Computed values

crystal, symmetry, case, method, result
TaMnAl, Cmcm, -, "r²SCAN with spin-orbit coupling, self-consistent", self-consistent anisotropy constant K in r2SCAN 4.53 MJ/m³; self-consistent anisotropy energy per magnetic atom in r2SCAN 1.272 meV
Ba2La2NiAs4, P-6m2, -, DFT (r2SCAN), largest atomic moment 0.75 μB; magnetisation 0.07 T; size of the spin polarisation at Fermi level 85 %
Hf1 Mn1 Sn2, #65, -, DFT (r2SCAN), largest atomic moment 3.62 μB; magnetisation 0.00 T; size of the spin polarisation at Fermi level 0.00 %; lead of parallel spins over the best other order -7 meV per magnetic atom
Al1 Ca1 O4 Sb1, #14, -, DFT (r2SCAN), energy of formation -2.6 eV per atom
Ba2 Ga1 O3, #4, -, DFT (r2SCAN), energy of formation -2.5 eV per atom
Bi1 Cu1 In1 Se4, #119, -, r²SCAN+rVV10, net moment 0.0 μB per atom
AlRuO4, P2/c, -, DFT (r2SCAN), volume 10 Å³ per atom
Fe3 In1, #221, -, DFT (r2SCAN), density 8.43 g/cm³; energy above competing phases 143 meV/atom; cohesive energy 3.96 eV/atom; states at Fermi level 0.55 per eV per atom
Al2 Cr3 V1, #99, -, DFT (r2SCAN), volume 14 Å³ per atom
CuAu-ordered CuInS2, P-4m2, -, DFT (r2SCAN), net moment 0.0 μB per atom
P2 Pd1 S4, #14, spin-paired calculation, r²SCAN+rVV10, energy of formation -0.2 eV per atom
Heusler Co2TiAl, Fm-3m, -, DFT-PBEsol, volume 12 Å³ per atom
Ga1 Ti2 V1 (331), #225, -, DFT (r2SCAN), surface energy 2.0 J/m²
2D layered perovskite caesium antimony iodide, -, -, "an optimally tuned hybrid (PBE-based, with a spin-orbit correction)", "calculated excess of the least direct gap over the band gap, by the optimally tuned hybrid 0.02 eV"
O1 Si2 Ti5, #62, -, DFT (r2SCAN), energy of formation -1.2 eV per atom
MgSO3·5H2O, P-1, -, hybrid DFT (HSE06), calculated band gap 6.5 eV